Calculated properties

Within r2SCAN molecular dynamics, the recoil ejection of AlCl from the surface of Cl-modified α-Al<sub>2</sub>O<sub>3</sub>(0001) (O → 2 Cl, 2.9 nm⁻², from the bare surface) (kick along the outward normal to the group fragment of 1 Al and 1 Cl as a whole, which has 2 Al-O and 2 Al-Cl bonds to the surface and whose Al lies 1.64 Å below the highest atom, 1.37 nm² cell at 0 K, one trajectory after a recoil of 9.496 eV, the departing fragment being the kicked atoms with any ligands that hung on them, less any that have broken away) (remark: may be off, as the trajectory didn't conserve energy well) is found to have a magnetic moment within the departing fragment's atomic spheres at 9.61 fs of 0.00 μ_B, a magnetic moment within the departing fragment's atomic spheres at 21.25 fs of 0.00 μ_B, a magnetic moment within the departing fragment's atomic spheres at 34.69 fs of 0.00 μ_B, a magnetic moment within the departing fragment's atomic spheres at 48.77 fs of 0.00 μ_B, a magnetic moment within the departing fragment's atomic spheres at 64.82 fs of 0.00 μ_B and a magnetic moment within the departing fragment's atomic spheres at 84.37 fs of 0.00 μ_B.

The recoil ejection of WH from the surface of initially bare W(110), then modified (added H: 7.1 per nm²) (kick along the outward normal to the group WH as a whole with ligands that it shared with its neighbours, which has 10 W-W, 2 W-H and 2 H-W bonds to the surface and whose W lies 1.07 Å below the highest atom, 0.85 nm² cell at 0 K, one trajectory after a recoil of 11.43 eV, the departing fragment being the kicked atoms with any ligands that hung on them, less any that have broken away) was studied in r2SCAN molecular dynamics, where its magnetic moment within the departing fragment's atomic spheres at 16.19 fs equals 0.00 μ_B, its magnetic moment within the departing fragment's atomic spheres at 31.59 fs equals 1.44 μ_B, its magnetic moment within the departing fragment's atomic spheres at 50.23 fs equals 2.14 μ_B, its magnetic moment within the departing fragment's atomic spheres at 71.83 fs equals 2.62 μ_B, its magnetic moment within the departing fragment's atomic spheres at 95.65 fs equals 3.74 μ_B and its magnetic moment within the departing fragment's atomic spheres at 127.57 fs equals 4.18 μ_B.

The recoil ejection of HfF2 from the surface of m-HfO<sub>2</sub>(-111) bearing 2.3 nm⁻² terminal and 2.3 nm⁻² bridging OH, then with F substituted for OH at 3.1 nm⁻² (kick along the outward normal to the group HfF2 as a whole with ligands that it shared with its neighbours, which has 5 Hf-O and 1 F-Hf bonds to the surface and whose Hf lies 1.85 Å below the highest atom, 1.31 nm² cell at 0 K, one trajectory after a recoil of 17.37 eV, the departing fragment being the kicked atoms with any ligands that hung on them, less any that have broken away) was studied in r2SCAN molecular dynamics (remark: may be off, as the trajectory didn't conserve energy well), where its magnetic moment within the departing fragment's atomic spheres at 155.8 fs equals 0.00 μ_B, its magnetic moment within the departing fragment's atomic spheres at 205.3 fs equals 0.00 μ_B and its magnetic moment within the departing fragment's atomic spheres at 263.8 fs equals 0.00 μ_B.

The recoil ejection of Al2Cl6 from the surface of initially bare Al(111), then modified (added Cl: 14.5 per nm²) (kick along the outward normal to the group Al2Cl6 as a whole, which has 1 Al-Cl bond to the surface and whose Al lies 1.21 Å below the highest atom, 0.83 nm² cell at 0 K, one trajectory after a recoil of 4.544 eV, the departing fragment being the kicked atoms with any ligands that hung on them, less any that have broken away) was studied in r2SCAN molecular dynamics (remark: the fragment may still share charge with the slab where its flight was stopped), where its magnetic moment within the departing fragment's atomic spheres at 268.88 fs equals 0.00 μ_B, its magnetic moment within the departing fragment's atomic spheres at 315.63 fs equals 0.00 μ_B and its magnetic moment within the departing fragment's atomic spheres at 366.27 fs equals 0.00 μ_B.

Within r2SCAN molecular dynamics, the recoil ejection of SiO2(OH)2 from the surface of Si<sub>0.5</sub>Ge<sub>0.5</sub>(100) (2×1), H-capped on every dimer atom, with 13.1 nm⁻² of extra O added (kick along the outward normal to the group SiO2(OH)2 as a whole with ligands that it shared with its neighbours, which has 1 O-Ge and 1 O-Si bonds to the surface and whose Si lies 1.80 Å below the highest atom, 1.22 nm² cell at 0 K, one trajectory after a recoil of 12.43 eV, the departing fragment being the kicked atoms with any ligands that hung on them, less any that have broken away) (remark: may be off, as the trajectory didn't conserve energy well) is found to have a magnetic moment within the departing fragment's atomic spheres at 184.32 fs of 0.00 μ_B.

The recoil ejection of Zr from the surface of monoclinic ZrO<sub>2</sub>(001) fluorinated with 7.5 bridging F/nm² (kick along the outward normal to the Zr atom, which has 4 Zr-O and 2 Zr-F bonds to the surface and lies 1.14 Å below the highest atom, 1.07 nm² cell at 0 K, one trajectory after a recoil of 13.94 eV, the departing fragment being the kicked atoms with any ligands that hung on them, less any that have broken away) was studied in r2SCAN molecular dynamics, where its magnetic moment within the departing fragment's atomic spheres at 141.26 fs equals 0.00 μ_B, its magnetic moment within the departing fragment's atomic spheres at 186.18 fs equals 0.00 μ_B and its magnetic moment within the departing fragment's atomic spheres at 235.54 fs equals 0.00 μ_B.

The recoil ejection of SiF2(NH2)(NH3) from the surface of rearranged amorphous Si<sub>3</sub>N<sub>4</sub> with NH<sub>2</sub> and NH, then modified by adding 6.9 HF per nm² (kick along the outward normal to the group fragment of 1 Si, 2 F, 2 N and 5 H as a whole, which has 1 Si-N bond to the surface and whose Si lies 1.24 Å below the highest atom, 1.16 nm² cell at 0 K, one trajectory after a recoil of 7.98 eV, the departing fragment being the kicked atoms with any ligands that hung on them, less any that have broken away) was studied in r2SCAN molecular dynamics (remark: may be off, as the trajectory didn't conserve energy well; a learned potential made the glass), where its magnetic moment within the departing fragment's atomic spheres at 13.3 fs equals 0.00 μ_B, its magnetic moment within the departing fragment's atomic spheres at 29.8 fs equals 0.00 μ_B, its magnetic moment within the departing fragment's atomic spheres at 49.3 fs equals 0.00 μ_B, its magnetic moment within the departing fragment's atomic spheres at 79.3 fs equals 0.00 μ_B, its magnetic moment within the departing fragment's atomic spheres at 147.06 fs equals 0.00 μ_B and its magnetic moment within the departing fragment's atomic spheres at 243.02 fs equals 0.00 μ_B.

Within r2SCAN molecular dynamics, the recoil ejection of F from the surface of H-passivated Si(111) (initially one H per top-layer Si) with HF added at a coverage of 3.5 nm⁻² (kick along the outward normal to the F atom, which has 1 F-Si bond to the surface and lies 0.28 Å below the highest atom, 1.15 nm² cell at 0 K, one trajectory after a recoil of 4.66 eV, the departing fragment being the kicked atoms with any ligands that hung on them, less any that have broken away) (remark: may be off, as the trajectory didn't conserve energy well) is found to have a magnetic moment within the departing fragment's atomic spheres at 435.51 fs of 0.06 μ_B.